{"formula": "monoclinic SnMoPtSe₆", "sg": "Cm, #8", "xc": "r2SCAN meta-GGA", "remark": "doubtful: it includes the strain energy of another functional's geometry", "formation enthalpy [eV/atom]": -0.37}
{"formula": "tetragonal Sr₂MgS₂I₂", "sg": "I4/mmm, #139", "xc": "HSE06 hybrid DFT", "ρ [g/cm3]": 4.158, "mean nearest-neighbour (NN) spacing [Å]": 2.834, "lattice parameter along the a axis [Å]": 4.916, "c-axis length [Å]": 17.11, "average distance from Sr to its 4 nearest neighbors [Å]": 3.081}
{"formula": "2H delafossite silver aluminum oxide", "case": "substitutional As impurity at the Al site (AsAl), 1-in-8 replacement", "xc": "r2SCAN+rVV10", "substitution energy E_sub [eV]": 7.60}
{"formula": "Li2CaAg2P2", "sg": "R-3m", "case": "(10-11) surface, 10.9 Å film", "xc": "GAM", "calculated E_g [eV]": 0.44}
{"formula": "Y2Al", "sg": "Pnma", "xc": "optB88-vdW", "average DOS within approximately ±0.4 eV of the Fermi level [states/eV per atom]": 0.949}
{"formula": "monoclinic GeSi₈C", "sg": "Cm, #8", "xc": "GGA-PBEsol", "volume per atom [Å³/atom]": 18.3}
{"formula": "orthorhombic SrRh₂Sn₂", "sg": "Cmme, #67", "case": "substitutional Bi impurity at the Sn site (BiSn) (5-fold site), 1-in-12 replacement", "xc": "HSE06 hybrid DFT", "average DOS within approximately ±0.4 eV of the Fermi level [states/eV per atom]": 0.468}
{"formula": "La4Cu2O", "sg": "I4/mmm", "case": "neutral O vacancy, 35-atom cell", "xc": "GGA-PBEsol", "average DOS within approximately ±0.4 eV of the Fermi level [states/eV per atom]": 0.912}
{"formula": "hexagonal manganese diboride (MnB₂)", "sg": "P6/mmm, #191", "xc": "MS1", "average DOS within approximately ±0.4 eV of the Fermi level [states/eV per atom]": 0.160, "maximum site-projected spin moment [μB]": 2.687, "experiment": "ordered moment 2.6 μB (for Mn, 77 K)"}
{"formula": "orthorhombic Ag₂CuAl₂(010) surface", "sg": "Imm2, #44", "case": "5.6 Å thick film", "xc": "DFT-LDA", "electron work function [eV]": 4.47}
{"formula": "orthorhombic HfTiNi₂Si₂(100) surface", "sg": "Pmn2₁, #31", "case": "5.5 Å thick film", "xc": "GGA-PBEsol", "average DOS within approximately ±0.2 eV of the Fermi level [states/eV per atom]": 1.014}
{"formula": "orthorhombic Sc₄Sb₂PS", "sg": "Cmmm, #65", "xc": "r2SCAN meta-GGA", "average distance from P to its 6 nearest neighbors [Å]": 2.752}
{"formula": "K3Ta2PbO9", "sg": "P-3m1, no. 164", "case": "rubidium-on-potassium substitution (site 1 of 2), substitution level 1/6", "xc": "HSE06 hybrid DFT", "average DOS within approximately ±0.4 eV of the Fermi level [states/eV per atom]": 0.394}
{"formula": "tetragonal germanium(IV) sulfide (GeS₂)", "sg": "I4̄2d, #122", "case": "substitutional Bi impurity at the S site (BiS), 1-in-20 replacement", "xc": "r2SCAN meta-GGA", "cell spin magnetic moment [μB]": 1, "maximum site-projected spin moment [μB]": 0.365}
{"formula": "monoclinic Ba₄Ga₈PSe₁₅", "sg": "P2, #3", "xc": "HSE06 hybrid DFT", "calculated largest eigenvalue gap in the neighborhood of the Fermi level [eV]": 1.097, "calculated highest occupied to lowest unoccupied eigenvalue gap [eV]": 0.975, "maximum site-projected spin moment [μB]": 0.457}
{"formula": "MgAgP", "sg": "F-43m", "xc": "HSE06 hybrid DFT", "volume per atom [Å³/atom]": 19.0}
{"formula": "orthorhombic AgCuF₃", "sg": "Pnma, #62", "xc": "GGA-PBEsol", "volume per atom [Å³/atom]": 12.1}
{"formula": "tetragonal Li₂CdSiS₄", "sg": "I4̄, #82", "xc": "r2SCAN meta-GGA", "orientationally averaged effective hole mass (harmonic average) [m₀]": 1.364}
{"formula": "orthorhombic MgAgLa₄HgSn", "sg": "Pmmm, #47", "xc": "HSE06 hybrid DFT", "volume per atom [Å³/atom]": 30.2}
{"formula": "In8As7Sb", "sg": "R3", "case": "N substituting for As (site 2 of 3), 1 in 14", "xc": "HSE06 hybrid DFT", "substitution energy E_sub [eV]": 1.91}
{"formula": "tetragonal TaMoN", "sg": "P4/nmm, #129", "case": "substitutional Hf impurity at the Mo site (HfMo), 1-in-8 replacement", "xc": "HSE06 hybrid DFT", "average DOS within approximately ±0.4 eV of the Fermi level [states/eV per atom]": 0.235}
{"formula": "tetragonal GaAlN₂", "sg": "P4/nmm, #129", "case": "neutral interstitial H (Hᵢ), relative to the pure elements, supercell of 32 atoms", "xc": "PET-OMat-S (machine-learned potential)", "E_form [eV]": 1.98}
{"formula": "ScBr3", "case": "Te substituting for Br in a sheet, 1 in 24", "xc": "r2SCAN+rVV10", "calculated largest eigenvalue gap in the neighborhood of the Fermi level [eV]": 1.385, "calculated highest occupied to lowest unoccupied eigenvalue gap [eV]": 1.136}
{"formula": "monoclinic IrAgAuZn₆", "sg": "Cm, #8", "xc": "DFT-LDA", "remark": "doubtful: it includes the strain energy of another functional's geometry", "formation enthalpy [eV/atom]": -0.21}
{"formula": "monoclinic AgGeAsO₅", "sg": "C2/c, #15", "case": "neutral interstitial H (Hᵢ), relative to the pure elements, supercell of 32 atoms", "xc": "HSE06 hybrid DFT", "remark": "doubtful: it includes the strain energy of another functional's geometry", "E_form [eV]": 1.21}
{"formula": "tetragonal Zr₃RuFe₂", "sg": "P4/mmm, #123", "xc": "PET-OMat-S (machine-learned potential)", "formation enthalpy [eV/atom]": -0.35}
{"formula": "trigonal MgCdCuZn₃O₆", "sg": "P3, #143", "xc": "r2SCAN meta-GGA", "magnetic moment [μB per atom]": 0.08}
{"formula": "TiRu6Si5", "sg": "Cmmm", "xc": "vdW-DF3-opt1", "average DOS within approximately ±0.4 eV of the Fermi level [states/eV per atom]": 0.211}
{"formula": "chalcopyrite cadmium silicon arsenide", "sg": "I4̄2d, #122", "case": "substitutional Re impurity at the Si site (ReSi), 1-in-8 replacement", "xc": "HSE06 hybrid DFT", "remark": "doubtful", "calculated largest eigenvalue gap in the neighborhood of the Fermi level [eV]": 0.357, "cell spin magnetic moment [μB]": 0.999, "maximum site-projected spin moment [μB]": 0.690, "experiment": "undoped CdSiAs2 (chalcopyrite, I-42d): band gap 1.6 eV (298 K)"}
{"formula": "cubic AuAg₃In₈", "sg": "Pm3̄m, #221", "xc": "r2SCAN+SOC", "remark": "doubtful: it includes the strain energy of another functional's geometry", "formation enthalpy [eV/atom]": -0.12}
{"formula": "cubic Fr₂ScAgCl₆", "sg": "Fm3̄m, #225", "xc": "GGA-PBEsol", "remark": "without LO-TO splitting", "highest optical phonon frequency at Γ [1/cm]": 289}
{"formula": "orthorhombic WMoSeTe₃", "sg": "Pmn2₁, #31", "case": "isolated sheet, 2 layers thick", "xc": "SCAN", "remark": "doubtful", "valence band maximum below the vacuum level [eV]": 5.16}